Calculated properties

Crystal; Symmetry; Case; Theory; Remark; Result; expt.
Ag5In12Sn; I422; -; DFT (r2SCAN); -; "D_calc 8.07 g cm⁻³; E_compound − E_competing phases 41 meV atom⁻¹; cohesion energy 2.59 eV/atom; density of states at the Fermi energy 0.35 per eV per atom"; -
orthorhombic Th2NiB10; Pbam; -; DFT (r2SCAN); -; "D_calc 7.94 g cm⁻³; E_compound − E_competing phases -55 meV atom⁻¹; cohesion energy 6.65 eV/atom; density of states at the Fermi energy 0.27 per eV per atom"; -
tetragonal MgScZr2N4; P4/mmm; -; DFT (r2SCAN); -; "shear modulus G 175 GPa; Young's modulus (Y) 419 GPa"; -
AuGaO2; R-3m; -; r²SCAN+rVV10; -; cell volume per atom 11.9 Å³ per atom; -
tetragonal AgGaTe2; I-42d; temperature: 300; Boltzmann equation in PET-MAD, on a structure that the potential relaxed and DFT didn't; -; "mean LTC at 300 K (phonon Boltzmann equation, machine-learned force field) 2.42 W m-1 K-1; largest principal value of the lattice thermal conductivity tensor at 300 K (machine learning interatomic potential, phonon BTE) 2.45 W m-1 K-1; MLIP-BTE phonon thermal conductivity at 300 K, minimised over all directions 2.34 W m-1 K-1; lattice thermal conductivity anisotropy ratio κ_max/κ_min at 300 K (BTE, machine-learned potential) 1.05; mean phonon thermal conductivity κph at 300 K for isotopically pure material (Boltzmann transport, machine-learned force field) 2.43 W m-1 K-1; mean relative phonon linewidth at 300 K (BTE, machine-learning potential) 2.20 %"; thermal conductivity 1 W/(m K) (chalcopyrite, 300 K)
trigonal Mn3CoNi2; P-3m1; (10-13) face; DFT (r2SCAN); -; electron work function 4.16 eV; -
Nb3V5O20; P4; -; DFT (r2SCAN); without LO-TO splitting; highest phonon wavenumber at q = 0 (without LO–TO splitting) 1031 cm-1; -
Te2O5; P21; -; the Bethe-Salpeter equation (on r²SCAN's bands); -; "BSE binding energy of the lowest singlet exciton 0.587 eV; energy offset ΔE of the lowest optically bright exciton from the lowest singlet state 100 meV; splitting between the lowest singlet and the first non-dark singlet 0.000 meV; total oscillator strength density of the lowest-lying bright exciton 0.43 per nm³; lowest bright exciton oscillator strength for optimally polarised light 1.3 per nm³; singlet–triplet exchange splitting of the lowest exciton 166.3 meV"; -
monoclinic Sr2CdIrO6; P2_1/c; -; DFT (r2SCAN); -; "D_calc 7.05 g cm⁻³; E_compound − E_competing phases -28 meV atom⁻¹; cohesion energy 4.82 eV/atom"; -
tetragonal Mg30CdZnO32; P4/mmm; -; DFT (r2SCAN); -; r2SCAN-BTE phonon thermal conductivity at 300 K, maximised over all directions 21.59 W m-1 K-1; -
tetragonal AcNbO4; I4_1/a; -; DFT (r2SCAN); -; cell volume per atom 15.3 Å³ per atom; -
CdTe3; Cc; temperature: 600, bands: hse06, carriers: holes, doping: 19; AMSET without the carriers' screening of phonons (r²SCAN's bands fitted to HSE06's, with spin-orbit coupling); -; "fraction of hole scattering due to polar phonons in the pure crystal at 600 K 81 %; Fröhlich scattering rate for holes in the pristine material at 600 K 110.4 per ps; AMSET-predicted p-type electrical conductivity at a carrier density of 10¹⁹ cm⁻³ and T = 600 K 34 S/cm; S (AMSET, p = 10¹⁹ cm⁻³, T = 600 K) 473 uV/K"; -
tetragonal TeSe; P4/nmm; -; r²SCAN+rVV10; -; reflectivity difference ΔR between polarisations at λ = 633 nm 38 points; -
MgGe4Te2; R-3m; -; HSE06+D3; -; formation energy per atom -0.24 eV/atom; -
tetragonal AgCl2; I4_1/amd; (213) face; r²SCAN+rVV10; -; γ_surf 0.26 J/m²; -
ZnTa2O6; P42/nmc; -; r²SCANh; -; "calculated lowest direct bandgap 4.33 eV; calculated band gap with SOC 4.14 eV; D_calc 8.11 g cm⁻³; E_compound − E_competing phases 47 meV atom⁻¹"; ZnTa2O6 (Pbcn): band gap 4.36 eV
orthorhombic In16O17; Amm2; (108) face; DFT (r2SCAN); -; γ_surf 0.64 J/m²; -
triclinic CuPtF6; P-1; temperature: 300; Boltzmann equation in the hybrid HSE06; without scattering by spins; "Tr(κph)/3 at 300 K at the HSE06 level 2.6 W m-1 K-1; κL along the lowest-κ direction at 300 K (HSE06, BTE) 1.71 W m-1 K-1; max-to-min anisotropy ratio of the phonon thermal conductivity at 300 K from HSE06 BTE calculations 1.99"; -
breyite (CaSiO3); P-1; -; DFT (r2SCAN); -; "lattice thermal conductivity along the a axis at 300 K from the Boltzmann transport equation with r2SCAN 2.83 W m-1 K-1; lattice thermal conductivity along the b axis at 300 K (BTE, r2SCAN) 2.83 W m-1 K-1; phonon thermal conductivity along the c axis at 300 K from r2SCAN Boltzmann transport calculations 2.82 W m-1 K-1; phonon MFP at 50% of cumulative κL at 300 K from the Boltzmann transport equation with r2SCAN 19.1 nm; average lattice thermal conductivity κL at 300 K without isotope scattering (Boltzmann transport equation, r2SCAN) 2.98 W m-1 K-1; fractional four-phonon contribution to the inverse lifetime of heat-carrying phonons at 300 K from Boltzmann transport theory at the r2SCAN level 6.6 %"; thermal conductivity 2.5 W/(m K) (wollastonite)
cubic MgZrRhGa; F-43m; (331) face; DFT (r2SCAN); may be polar; γ_surf 1.59 J/m²; -
HgTe3; C2; -; DFT (r2SCAN); -; "D_calc 7.09 g cm⁻³; E_compound − E_competing phases 31 meV atom⁻¹; cohesion energy 1.89 eV/atom"; -
tetragonal Ba2ZrTe2Se2; I4/mmm; -; r²SCAN+rVV10; -; formation energy per atom -1.90 eV/atom; -
tetragonal Nb5Ga2Si; I4/mcm; spin-orbit: if heavy; phonons alone in r²SCAN, at 300 K; -; "ρph(300 K) from r2SCAN with any SOC correction 41.80 μΩ-cm; electron mean free path λ at 300 K (r2SCAN, with any SOC correction) 5.0 nm"; -
Ta4WSi3; I4/mcm; -; DFT (r2SCAN); -; formation energy per atom -0.58 eV/atom; -
MoO2F; Imma; -; DFT (r2SCAN); -; "spectral width of the transparent region above the lowest plasmon frequency 0.81 eV; width of the hyperbolic energy window 0.57 eV; chroma C* 61; color coordinate L* 75; redness (a*) 7; yellowness (b*) 60"; -
hexagonal TiWN2; P6_3/mmc; (10-12) face; DFT-PBEsol; -; γ_surf 1.76 J/m²; -
orthorhombic SmCuO3; Pnma; -; r²SCAN+U with independent particles and r²SCAN+U's gap, where absorption reaches 1 per μm; -; threshold energy hν for an absorption coefficient of 1 per micron 0.74 eV; -
tetragonal Ce2CdN2Se2; P4_2/nmc; (001) face; DFT (r2SCAN); -; γ_surf 0.81 J/m²; -
trigonal KPrSnTeSe2; P3m1; -; r²SCAN+rVV10; -; "D_calc 5.04 g cm⁻³; E_compound − E_competing phases 48 meV atom⁻¹"; -
cubic CuSb2; Fm-3m; (210) face; r²SCAN+rVV10; -; electron work function 4.41 eV; -
orthorhombic ordered GeSb0.5As1.5; Pbam; -; r²SCAN+rVV10; -; cell volume per atom 25.1 Å³ per atom; -
ZnAl2As2Te; Pmn21; -; DFT (r2SCAN); -; "shear modulus G 37 GPa; Young's modulus (Y) 94 GPa"; -